We ran GGA-PBEsol on Ag3Cu3Sn2 (Pm) (+0.75% biaxial strain in the (001) plane) and found that its lattice parameter a is 4.876 Å, its b is 4.472 Å, its c-axis lattice parameter is 5.925 Å, its density is 9.662 g/cm3, its ⟨d_NN⟩ is 2.687 Å and its shortest Sn nearest-neighbour distance is 2.687 Å.

When GeSi2O6 (C2) is calculated with GW (G0W0 from PBEsol), the calculated bandgap is 7.80 eV.

We ran EAM (force field) on tetragonal Co6 Ta1 Ti1 (P4/mmm, No. 123) (ε_[100] = +1.2%, uniaxial) and found that its strain energy per atom is 0.584 meV atom⁻¹ and its uniaxial stress (tension positive) is 1.261 GPa.

When monoclinic yttrium orthoaluminate (YAlO3) (Cm, No. 8) is calculated with HSE06@PBE, the calculated direct band gap is 4.147 eV.